Simulation summary

* bilayer BiS<sub>2</sub>: r2SCAN+rVV10 (remark: this method failed a lab check: normal stiffness) interfacial normal stiffness 59.0 GPa/nm
* fcc Au (111)/tetragonal MgF<sub>2</sub> (100) interface: r2SCAN+rVV10 shortest nearest-neighbor distance across the interface 2.85 Å, interfacial dipole -0.0282 eV
* cubic ZnS (110)/cubic Ca<sub>3</sub>SnO (110) stack: r2SCAN+rVV10 with HSE06 band edges VBO (ZnS relative to Ca<sub>3</sub>SnO) -2.34 eV, CBO (ZnS relative to Ca<sub>3</sub>SnO) 0.820 eV
* film of antiperovskite Ti<sub>3</sub>AlC (100) on rock-salt MgO (100), coincidence cell 2: r2SCAN+rVV10 with HSE06 band edges (remark: this method failed a lab check: a barrier's change between two metals on one substrate) Φ<sub>Bn</sub> 2.61 eV, Φ<sub>Bp</sub> 4.08 eV
* Y<sub>6</sub>CN<sub>2</sub> [C2/m, No. 12]: r2SCAN+rVV10 first-step mass gain due to Mg uptake 8.5 %
* film of D03 LaMg<sub>3</sub> (100) on cubic SrO (100): r2SCAN+rVV10 with HSE06 band edges (remark: this method failed a lab check: a barrier's change between two metals on one substrate) Φ<sub>Bn</sub> 0.646 eV, Φ<sub>Bp</sub> 4.13 eV
* B1 KI (110)/monoclinic As<sub>2</sub>Te<sub>3</sub> (001) interface: r2SCAN+rVV10 work of separation (WoS) 0.226 J/m², shortest nearest-neighbor distance across the interface 3.31 Å, interfacial dipole -0.676 eV
* CoNi [Pmma, No. 51]: r2SCAN enthalpy of formation -0.01 eV atom⁻¹